Simulation summary

## B(NH2)2–NHB(NH2)2 cluster model of boron nitride with its B–N bond cleaved by acid hydrolysis with H3O⁺ in aqueous solution, 3 further explicit waters, etchant at 1 mol/L, associative path
PBE0-D3(BJ)/SMD//B3LYP-D4 results
remark: this method missed its lab check; probably overstates the barrier, as another protonated group would leave first
Gibbs energy barrier at 25 °C (largest rise from the reactants or any minimum reached first): 51.7 kJ/mol
log10 of the Eyring rate per bond in s⁻¹ (25 °C, 1 mol/L of etchant): 3.7

## ZnO, Zn-site Mg next to Zn-site Sn, charge +1, spin 1/2, about Cs symmetry, nucleus: Mg with 4 O at 1.94 to 2.02 Å, part of the defect, 3.3 Å from the atom with the most spin
DD-PBE0 on HSE06 geometries results
remark: probably depends on the cell's size; the isotropic part lacks core polarization
isotropic ²⁵Mg hyperfine coupling a: -2.92 MHz
axial ²⁵Mg hyperfine coupling b (A∥ = a + 2b): -0.09 MHz

## alpha-Al2O3 in R-3c, Al-site Mn, charge 0, spin 2, about C1 symmetry, nucleus: O with 3 Al at 1.83 to 1.96 Å and 1 Mn at 2.08 Å, 2.08 Å from the atom with the most spin
HSE results
net p spin on the atom (in its PAW sphere): 0.033 electrons

## SiHCl3 on the (111) face of fluorinated bixbyite In2O3 with 3.4 bridging F/nm², coverage 0.56 per nm², intact
HSE06-D3//r2SCAN+rVV10 results
remark: not checked against measurements; at best metastable, as a reacted form is lower in r2SCAN+rVV10
adsorption energy (negative if bound): -1.16 eV

## TaB2 in P6/mmm, interstitial Mo
PBEsol on r2SCAN geometries results
remark: not checked against measurements; it pushes an atom of B off its site
solution energy (against bulk Mo): 9.62 eV

## unmodified iridium (111), ordered monolayer of the sulfonic acid C6H6O3S (R-SO3H → RSO3* + ½ H2, R = phenyl), 4.49 molecules per nm², 2 per cell
rev-vdW-DF2 results
remark: not checked against measurements
work function of the uncoated surface: 5.79 eV

## organosilicate glass (SiCOH) with CH3/Si = 1 (Si22C22O33H66 model), reaction Si-CH3 + H2S → Si-SH + CH4 of one molecule with one Si-CH3 bond, at one 1.84 Å bond picked as typical, with the attacked Si bonded to O at 1.62, O at 1.63, O at 1.63 and C at 1.84 Å, and the leaving C to 3 H and 1 Si at angles of 111°, 111° and 111° to the bond, in the product
r2SCAN+rVV10 results
remark: the glass is a bond-switching model
distance from the attacked Si to the molecule's S: 2.12 Å

## interstitial N at the metastable form of the coincidence interface of C54 TiSi2(001) with N-terminated wurtzite AlN(000-1), one solute atom per 0.79 nm², matched at 4:9 surface cells, rotated by 0.1°, AlN strained by 2.5% and 1.9%, with a the shortest axis and c the longest
GGA-PBEsol results
remark: the same calculation in r2SCAN missed its lab check; an idealized interface, with no sites tried inside the AlN; the clean interface may be only metastable; the fracture surfaces are metastable; the conductor would break within itself first
Rice-Wang change in the work of separation per solute atom (negative if embrittling) (solute on the TiSi2 fracture surface): -0.02 eV

## glassy GeS2, reaction Ge-S + H2S → Ge-SH + H-S of one molecule with one Ge-S bond, at one 2.15 Å bond picked for a low transition state, with the attacked Ge bonded to 3 S, and the leaving S to 2 Ge at an angle of 105° to the bond
PBE0-D3(BJ) on r2SCAN+rVV10 geometries results
remark: a learned potential made the glass; the attacked bond doesn't fully break
theoretical gap of the cell at Γ (at the transition state): 3.01 eV
theoretical gap of the cell at Γ (in the product): 2.95 eV

## H–Si(100)(2×1) with one Si–H bond per dimer atom, band of the scissor of CH2 bonded to C and N (mixed with the antisymmetric deformation of CH3 bonded to C; 3 modes per cell) at the reacting site after the step Si-H* + Hf(NEt2)4 → Si-Hf(NEt2)3* + HNEt2, 1.2 nm² cell
GGA-PBEsol results
remark: not checked against measurements; the product may have lower forms
infrared intensity (per cell, field normal to the surface): 1.7 km/mol

## amorphous GaZnO_x (Ga/Zn = 1/1), Zn atom (bonded to 4 O and 1 H; to 4 O without the defect; 1.77 Å from the defect) at an O vacancy with one H 2.5 Å away (charge -1; as H on metal; the missing O was bonded to 1 Ga and 2 Zn; the metals nearest to the vacant site are Ga at 1.6 Å, Zn at 1.7 Å, Zn at 2.2 Å, Ga at 2.9 Å and Ga at 3.3 Å)
HSE06 on r2SCAN geometries results
remark: such values missed their lab check; a learned potential made the glass; metals trap two of the electrons
quadrupole coupling C_Q of ⁶⁷Zn: 7.3 MHz

## aqueous reaction Si(CH3)(OH)2-OSiH3 + H2O (Si–O cleavage, low-k organosilicate cluster model), 1 further explicit water, in pure water, direct path with no adduct
ωB97M-V/C-PCM//B3LYP-D4 results
remark: this method missed its lab check
Gibbs energy of the reactant complex relative to the separated reactants (25 °C): 13.9 kJ/mol
Gibbs energy of the transition state relative to the separated reactants (Si-O forms, Si-O breaks and 2 H transfers, 25 °C): 131.1 kJ/mol
Gibbs energy of the product complex relative to the separated reactants (25 °C): 30.3 kJ/mol

## o-HfO2 in Pca21, O-site F next to Hf-site Ti, charge +2, spin 1/2, on the O site with 3 Hf at a mean 2.10 Å, about C1 symmetry, nucleus: Ti with 6 O at 1.88 to 2.10 Å and 1 F at 2.47 Å, part of the defect, 2.1 Å from the atom with the most spin
DD-PBE0 on HSE06 geometries results
remark: transition-metal guests' couplings missed their lab check; the electron may be partly the host's own; the orbital term is left out, and may be large
axial ⁴⁷Ti hyperfine coupling b (A∥ = a + 2b): 0.22 MHz

## Ni2Si in Pnma, Ni-site Cr, the lowest of the inequivalent sites, rich limits set by the pure elements or spontaneous vacancies, ignoring other compounds
r²SCAN results
remark: not checked against measurements
solution energy (Ni-rich, Cr from bulk Cr): 0.89 eV
solution energy (Si-rich, Cr from bulk Cr): 0.10 eV

## amorphous InGaO_x (In/Ga = 3/1), O atom (bonded to 3 In and 1 Ga; 2.60 Å from the defect) at an O vacancy holding one H (charge -1; as H on metal; the missing O was bonded to 3 In and 1 Ga; nearest metals Ga at 1.7 Å, In at 1.9 Å, In at 2.4 Å, In at 2.5 Å and In at 3.6 Å)
HSE06 on r2SCAN geometries results
remark: such values missed their lab check; a learned potential made the glass; it may ionize in a larger cell; metals trap two of the electrons, and in HSE06 such forms are almost never as stable as charge +1
quadrupole coupling C_Q of ¹⁷O: 1.86 MHz

## OH-terminated α-cristobalite SiO2(101) with 4.9 single Si-OH groups per nm², band of the O-H stretch of hydrogen-bonded OH bonded to Mo (one mode per cell) at the reacting site before the step O-MoCl3(OH)* + H2O → O-MoCl2(OH)2* + HCl (earlier: MoCl5 binds at O-H and loses Cl as HCl, then H2O replaces the grafted group's Cl with OH, releasing HCl), 1.6 nm² cell
rev-vdW-DF2 results
remark: not checked against measurements
infrared intensity (per cell, field normal to the surface): 160 km/mol

## nickel interstitial in amorphous Si4O5N2, charge 0, mean over cells' lowest sites
DD-PBE0 on r2SCAN geometries results
remark: not checked against measurements; a learned potential made the glass
solution energy (against a free Ni atom): -1.72 eV

## Ho-doped polar orthorhombic HfO2 (Pca2₁) with Ho on 18.8% of cation sites and charge-compensating vacancies on 4.69% of O sites, stress-free, one quasi-random Hf26Ho6O61 cell
r2SCAN+rVV10 results
remark: the polar phase is strongly distorted
volume per cation site: 33.96 Å³
mean polar displacement of the anions from their fluorite sites: 0.168 Å

## B-O bond-breaking step in the acid hydrolysis of borosilicate glass by aqueous H3O⁺ (cluster model B(OH)2-OSi(OH)3), 4 further explicit waters, etchant at 1 mol/L, associative path
PBE0-D3(BJ)/SMD//B3LYP-D4 results
remark: this method missed its lab check; probably too high, as the hydronium must stay beside the bond
Gibbs energy barrier at 25 °C (largest rise from the reactants or any minimum reached first): 61.0 kJ/mol
log10 of the Eyring rate per bond in s⁻¹ (25 °C, 1 mol/L of etchant): 2.1

## amorphous InZnO_x (In/Zn = 1/5), Zn atom (bonded to 4 O; 3.77 Å from the defect) at an O vacancy with one H 2.2 Å away (charge -1; as H on metal; the missing O was bonded to 4 Zn; the metals nearest to the vacant site are Zn at 1.6 Å, Zn at 1.6 Å, Zn at 1.9 Å, Zn at 2.3 Å and Zn at 3.4 Å)
LAK on r2SCAN geometries results
remark: such values missed their lab check; a learned potential made the glass; it may ionize in a larger cell; metals trap two of the electrons, and in HSE06 such forms are almost never as stable as charge +1; the sign means little, as η is near 1
quadrupole coupling C_Q of ⁶⁷Zn: -24.9 MHz

## reaction 1/2 [RhCl(CO)2]2(g) + 1/12 B2H6(g) → Rh(s) + 1/6 BCl3(g) + 2 CO(g) + 1/2 HCl(g)
rev-vdW-DF2 results
remark: this method missed its lab check, putting depositions too far uphill
electronic reaction energy: 1.43 eV
reaction free energy with each gas at 1 bar (200 °C): -0.09 eV
reaction free energy with each gas at 1 bar (300 °C): -0.37 eV
reaction free energy with each gas at 1 bar (400 °C): -0.65 eV

## amorphous indium gallium zinc oxide with an atomic ratio of In:Ga:Zn = 1:3:6, O atom (neighbours Ga at 1.85 Å (which has 3 O), Zn at 2.02 Å (6 O), Zn at 2.17 Å (4 O), In at 2.25 Å (5 O); 2.42 Å from the defect) at an O vacancy with one H 2.8 Å away (charge 0; as H on metal; the missing O was bonded to 2 In, 1 Ga and 1 Zn; the metals nearest to the vacant site are In at 1.2 Å, Zn at 1.9 Å, Ga at 2.5 Å, In at 3.2 Å and Zn at 3.4 Å)
LAK on r2SCAN geometries results
remark: a learned potential made the glass; it may ionize in a larger cell; this form is never the stable one in HSE06
net s spin on the atom (in its PAW sphere): 0.005 electrons
net p spin on the atom (in its PAW sphere): 0.037 electrons

## reaction Ru(acac)3* → Ru(acac)2* + acac* on Ru(10-15) predosed with 5.9 NH per nm², 1.69 nm² cell, acac: acetylacetonate
r2SCAN+rVV10//rev-vdW-DF2 results
remark: the same calculation in rev-vdW-DF2 missed its lab check on clean surfaces' barriers; the layer rearranges into a higher form than its reference, and a lower one may exist; the search may have missed a lower arrangement of the layer; the clean surface was searched harder than the layer
energy of the transition state less that on the clean surface, both relative to the gas: 3.00 eV

## GaN(0001) with 5.7 × 10¹⁴ HF/cm² adsorbed on an initial termination of 75% Ga–OH and 25% Ga–H2O, reaction HF(g) → HF(surface, split or whole), 1.05 nm² cell
rev-vdW-DF2//r2SCAN+rVV10 results
remark: not checked against measurements; a rebuilt layer, which a real surface needn't reach; the polar slab has an unscreened field; the starting surface has a lower form
mean reaction energy (from zero up to this coverage): -1.14 eV
mean reaction energy (from 3.8 per nm² up to this coverage): -0.81 eV

## unsupported (010) nanosheet comprising 6 cationic layers of orthorhombic Pca21-Hf0.5Zr0.5O2, polar axis c, Hf and Zr in alternate planes, 2×1 cell, bare, doped with 1 Ti for Hf per 53 Å² cell, dopants in the outermost cation layer
r2SCAN+rVV10 results
remark: not checked against measurements
mean change on doping in the bond vectors of cation layer 1 (counted from the face near the dopants): 0.09 Å
mean change on doping in the bond vectors of cation layer 2 (counted from the face near the dopants): 0.04 Å
mean change on doping in the bond vectors of cation layer 3 (counted from the face near the dopants): 0.01 Å
mean change on doping in the bond vectors of cation layer 4 (counted from the face near the dopants): 0.00 Å
mean change on doping in the bond vectors of cation layer 5 (counted from the face near the dopants): 0.00 Å
mean change on doping in the bond vectors of cation layer 6 (counted from the face near the dopants): 0.00 Å

## Ge on Si's site near the interface of SiO2 on Si0.75Ge0.25(110) strained to Si, 5.0 Å into the amorphous SiO2 from interface 1, at a site bonded to 4 O
HSE results
remark: one site in one model; shallow levels aren't counted
stable charge across the gap of Si0.75Ge0.25: 0.00 e

## bare (10-10) surface of AlN, etch step *AlCl + HCl(g) → *AlCl-Cl + H (on 1 N), where Cl is shared with Al (HCl splitting its H-Cl bond; once the site has reacted with 1 HCl), 0.93 nm² cell
r2SCAN+rVV10 results
remark: not checked against measurements; a barrierless path may exist; a higher saddle may lie on the way; the molecule first splits at other atoms; the saddle covers only a later part of the step
activation barrier (from the start of the path): 0.34 eV
transition-state energy (relative to the separated reactants): -2.89 eV

## polar orthorhombic (Pca21) HfO2 with Y on 6.25% of the cation sites and compensating vacancies on 1.56% of the O sites, (001) film at +2% biaxial strain, one quasi-random Hf30Y2O63 cell, uniform polarization reversal with the polar and spacer layers swapping roles
GGA-PBEsol results
remark: not checked against measurements
energy of the reversed state relative to the start, with the dopants left in place: 9.6 meV per formula unit
spontaneous polarization (half the charge switched along c): 42.0 μC/cm²

## a-InGaZnO4 cooled at a rate of 270 × 10¹² K/s, H that isn't a hydroxyl's at an O vacancy holding one H (charge 0; with one electron trapped on metals)
LAK on r2SCAN geometries results
remark: not checked against measurements; a learned potential made the glass; such forms are almost never the stable ones; some sites may ionize in a larger cell; some sites aren't minima in HSE06; some sites have a separate and much higher structure than the next lower charge's
isotropic ¹H hyperfine coupling (mean over 21 sites): 46 MHz
isotropic ¹H hyperfine coupling (lowest of 21 sites): 2.0 MHz
isotropic ¹H hyperfine coupling (highest of 21 sites): 205 MHz
scatter (1σ) of the isotropic ¹H hyperfine coupling (over 21 sites): 56 MHz
isotropic ¹H hyperfine coupling (mean over the 3 sites where it's bonded to 1 In and 1 Ga): 83 MHz
isotropic ¹H hyperfine coupling (mean over the 5 sites where it's bonded to 1 In and 1 Zn): 32 MHz

## GaAs in F-43m, substitutional Be on the Ga site at a perfect screw dislocation, Burgers vector 1/2⟨110⟩, line along ⟨110⟩, core structure: glide set, reconstructed with a double period, one defect per 16.0 Å of line
HSE06 on r2SCAN geometries results
remark: the same calculation in r2SCAN missed its lab check in Si
binding energy to the dislocation (positive if they attract, charge -1): 0.07 eV

## amorphous In-Ga oxide (In:Ga = 2:1), O atom (bonded to 1 In and 3 Ga at 1.89 to 2.16 Å), defect-free, quenched sample 4
r2SCAN with semicore states results
remark: such values missed their lab check; a learned potential made the glass
quadrupole coupling C_Q of ¹⁷O: 2.68 MHz

## hydroxylated (-111) surface of monoclinic ZrO2 with 4.5 bridging OH groups per nm², surface Zr atom (bonded to 6 O and H; 1.6 Å below the adsorbate-free surface's top heavy atom) beside intact adsorbed SiHMe3, coverage 0.75 per nm²
HSE06 ΔSCF on r2SCAN+rVV10 geometries results
remark: its lab check passed, but had no case like this; less sure for a transition metal in a compound
core-level Zr 3d5/2 binding-energy shift (relative to the substrate's own line): -0.28 eV